Computed values

tetragonal Fr$_{4}$CrTe$_{4}$ (space group I$\bar{4}$2m, no. 121); r2SCAN+rVV10; electron DOS effective mass 5.1 m_0; effective density of states at the conduction band edge at 300 K 2.9e+20 cm⁻³; ΔE to next CB (same spin) 0.01 eV; effective mass of holes 7.0 m_0; hole DOS effective mass 9.2 m_0; effective DOS N$_{v}$ (T = 300 K) 7e+20 cm⁻³
C18H13BF2N2O3 (space group P-1); r2SCAN+rVV10; electron DOS effective mass 10 m_0; effective density of states at the conduction band edge at 300 K 8.4e+20 cm⁻³; ΔE to next CB 0.00 eV; effective mass of holes 7.9 m_0; hole DOS effective mass 9.1 m_0; effective DOS N$_{v}$ (T = 300 K) 6.9e+20 cm⁻³
monoclinic C$_{14}$H$_{16}$N$_{2}$O$_{4}$ (space group Pc, no. 7); r2SCAN+rVV10; electron DOS effective mass 5.6 m_0; effective density of states at the conduction band edge at 300 K 3.3e+20 cm⁻³; ΔE to next CB 0.00 eV; effective mass of holes 20 m_0; hole DOS effective mass 12 m_0; effective DOS N$_{v}$ (T = 300 K) 1.1e+21 cm⁻³
monoclinic Ba$_{2}$Ca(BO$_{3}$)$_{2}$ (space group C2/m, no. 12); r²SCAN; electron DOS effective mass 0.87 m_0; effective density of states at the conduction band edge at 300 K 2e+19 cm⁻³; ΔE to next CB 0.74 eV; effective mass of holes 3.4 m_0; hole DOS effective mass 5.0 m_0; effective DOS N$_{v}$ (T = 300 K) 2.8e+20 cm⁻³
monoclinic Cs$_{2}$Pr$_{2}$NpSe$_{6}$ (space group C2/m, no. 12); r2SCAN+rVV10; electron DOS effective mass 7.0 m_0; effective density of states at the conduction band edge at 300 K 4.7e+20 cm⁻³; ΔE to next CB (same spin) 0.00 eV; effective mass of holes 4.2 m_0; hole DOS effective mass 5.7 m_0; effective DOS N$_{v}$ (T = 300 K) 3.4e+20 cm⁻³
Ba2YTaO6 (space group C2/m); r²SCAN; electron DOS effective mass 1.8 m_0; effective density of states at the conduction band edge at 300 K 6.2e+19 cm⁻³; ΔE to next CB 0.00 eV; effective mass of holes 2.6 m_0; hole DOS effective mass 11 m_0; effective DOS N$_{v}$ (T = 300 K) 8.6e+20 cm⁻³
Na-ordered P2-NaCo2O4 (space group Pmmn); r2SCAN+U; electron DOS effective mass 2.8 m_0; effective density of states at the conduction band edge at 300 K 1.2e+20 cm⁻³; ΔE to next CB (same spin) 0.00 eV; effective mass of holes 2.9 m_0; hole DOS effective mass 2.9 m_0; effective DOS N$_{v}$ (T = 300 K) 1.2e+20 cm⁻³
orthorhombic RaMnO$_{2}$Br (space group Cmcm, no. 63); r2SCAN+U; electron DOS effective mass 5.8 m_0; effective density of states at the conduction band edge at 300 K 3.5e+20 cm⁻³; ΔE to next CB (same spin) 0.44 eV; effective mass of holes 5.4 m_0; hole DOS effective mass 9.1 m_0; effective DOS N$_{v}$ (T = 300 K) 6.9e+20 cm⁻³
monoclinic barium tellurite (BaTeO$_{3}$) (space group P2$_{1}$/m, no. 11); r²SCAN; electron DOS effective mass 4.4 m_0; effective density of states at the conduction band edge at 300 K 2.3e+20 cm⁻³; ΔE to next CB 1.00 eV; effective mass of holes 1.6 m_0; hole DOS effective mass 5.3 m_0; effective DOS N$_{v}$ (T = 300 K) 3.1e+20 cm⁻³
1T-titanium disulfide; r2SCAN+rVV10; electron DOS effective mass 1.9 m_0; effective density of states at the conduction band edge at 300 K 6.7e+19 cm⁻³; ΔE to next CB 1.45 eV; effective mass of holes 0.26 m_0; hole DOS effective mass 0.76 m_0; effective DOS N$_{v}$ (T = 300 K) 1.7e+19 cm⁻³
monoclinic CsErGeTe$_{3}$ (space group P2$_{1}$/m, no. 11); r2SCAN+rVV10; electron DOS effective mass 0.98 m_0; effective density of states at the conduction band edge at 300 K 2.4e+19 cm⁻³; ΔE to next CB 0.70 eV; effective mass of holes 0.97 m_0; hole DOS effective mass 3.2 m_0; effective DOS N$_{v}$ (T = 300 K) 1.4e+20 cm⁻³
cubic perovskite LaCuO$_{3}$; r²SCAN; electron DOS effective mass 2.1 m_0; effective density of states at the conduction band edge at 300 K 7.6e+19 cm⁻³; ΔE to next CB (same spin) 1.90 eV; effective mass of holes 0.45 m_0; hole DOS effective mass 5.4 m_0; effective DOS N$_{v}$ (T = 300 K) 3.1e+20 cm⁻³
cubic MgCoH$_{3}$ (space group Pm$\bar{3}$m, no. 221); r²SCAN; electron DOS effective mass 5.2 m_0; effective density of states at the conduction band edge at 300 K 3e+20 cm⁻³; ΔE to next CB (same spin) 1.86 eV; effective mass of holes 0.91 m_0; hole DOS effective mass 6.9 m_0; effective DOS N$_{v}$ (T = 300 K) 4.6e+20 cm⁻³
KAgPtF6 (space group P-31c); r²SCAN; electron DOS effective mass 3.0 m_0; effective density of states at the conduction band edge at 300 K 1.3e+20 cm⁻³; ΔE to next CB 0.28 eV; effective mass of holes 5.2 m_0; hole DOS effective mass 15 m_0; effective DOS N$_{v}$ (T = 300 K) 1.4e+21 cm⁻³
triclinic zirconium dichloride (ZrCl$_{2}$) (space group P$\bar{1}$, no. 2); r2SCAN+rVV10; electron DOS effective mass 6.5 m_0; effective density of states at the conduction band edge at 300 K 4.1e+20 cm⁻³; ΔE to next CB (same spin) 0.35 eV; effective mass of holes 3.5 m_0; hole DOS effective mass 5.0 m_0; effective DOS N$_{v}$ (T = 300 K) 2.8e+20 cm⁻³
monoclinic Na$_{2}$CdPtO$_{4}$ (space group P2/m, no. 10); r²SCAN; electron DOS effective mass 1.1 m_0; effective density of states at the conduction band edge at 300 K 2.8e+19 cm⁻³; ΔE to next CB 1.30 eV; effective mass of holes 1.5 m_0; hole DOS effective mass 3.1 m_0; effective DOS N$_{v}$ (T = 300 K) 1.4e+20 cm⁻³
EuAlH5 (space group P212121); r²SCAN; electron DOS effective mass 0.75 m_0; effective density of states at the conduction band edge at 300 K 1.6e+19 cm⁻³; ΔE to next CB (same spin) 0.12 eV; separation between the spin-up and spin-down conduction band minima 0.57 eV; effective mass of holes 4.7 m_0; hole DOS effective mass 7.2 m_0
tetragonal NdSmO$_{2}$Cl$_{2}$ (space group P4mm, no. 99); r²SCAN; electron DOS effective mass 0.53 m_0; effective density of states at the conduction band edge at 300 K 9.6e+18 cm⁻³; ΔE to next CB 0.40 eV; effective mass of holes 2.2 m_0; hole DOS effective mass 10 m_0; effective DOS N$_{v}$ (T = 300 K) 8.2e+20 cm⁻³
triclinic C$_{2}$H$_{8}$N$_{4}$O$_{4}$S$_{2}$ (space group P$\bar{1}$, no. 2); r2SCAN+rVV10; electron DOS effective mass 2.3 m_0; effective density of states at the conduction band edge at 300 K 8.6e+19 cm⁻³; ΔE to next CB 0.42 eV; effective mass of holes 5.0 m_0; hole DOS effective mass 4.6 m_0; effective DOS N$_{v}$ (T = 300 K) 2.5e+20 cm⁻³
CuSn(BO3)2 (space group P-1); r²SCAN; electron DOS effective mass 20 m_0; effective density of states at the conduction band edge at 300 K 2.2e+21 cm⁻³; ΔE to next CB (same spin) 1.86 eV; effective mass of holes 7.3 m_0; hole DOS effective mass 7.2 m_0; effective DOS N$_{v}$ (T = 300 K) 4.9e+20 cm⁻³
monoclinic AgHg$_{3}$F$_{7}$ (space group C2/m, no. 12); r²SCAN; electron DOS effective mass 0.38 m_0; effective density of states at the conduction band edge at 300 K 5.9e+18 cm⁻³; ΔE to next CB 4.01 eV; effective mass of holes 21 m_0; hole DOS effective mass 12 m_0; effective DOS N$_{v}$ (T = 300 K) 1.1e+21 cm⁻³
cubic Ra$_{2}$InTaO$_{6}$ (space group Fm$\bar{3}$m, no. 225); r²SCAN; electron DOS effective mass 0.93 m_0; effective density of states at the conduction band edge at 300 K 2.3e+19 cm⁻³; ΔE to next CB 0.08 eV; effective mass of holes 2.3 m_0; hole DOS effective mass 11 m_0; effective DOS N$_{v}$ (T = 300 K) 8.7e+20 cm⁻³
C6H16O4SSn (space group P-1); r2SCAN+rVV10; electron DOS effective mass 0.89 m_0; effective density of states at the conduction band edge at 300 K 2.1e+19 cm⁻³; ΔE to next CB 0.73 eV; effective mass of holes 5.4 m_0; hole DOS effective mass 4.4 m_0; effective DOS N$_{v}$ (T = 300 K) 2.3e+20 cm⁻³
orthorhombic ErCuS$_{2}$ (space group Pnma, no. 62); r²SCAN; electron DOS effective mass 2.0 m_0; effective density of states at the conduction band edge at 300 K 6.8e+19 cm⁻³; ΔE to next CB 0.00 eV; effective mass of holes 1.2 m_0; hole DOS effective mass 1.1 m_0; effective DOS N$_{v}$ (T = 300 K) 3e+19 cm⁻³